We ran r²SCAN on Zn2(SeO4)(TeO3) (P21) (remark: signs depend on the cell's orientation) and found that its Pockels tensor component r$_{32}$ is 3.69 pm/V, its Pockels tensor component r$_{22}$ is -3.18 pm/V, its Pockels tensor component r$_{43}$ is 1.66 pm/V, its Pockels tensor component r$_{61}$ is -1.15 pm/V, its Pockels tensor component r$_{41}$ is 0.99 pm/V and its Pockels tensor component r$_{52}$ is 0.98 pm/V. When Sr₃CoON₂ (P4/mmm, no. 123) (T/K = 600) is calculated with r²SCAN, the 3rd-order/2nd-order force ratio in percent for thermal displacements with classical statistics is 28, the % of heat-carrying phonon scattering from 4ph processes is 19 and the wave-like tunneling share of κ$_L$ in percent is 12.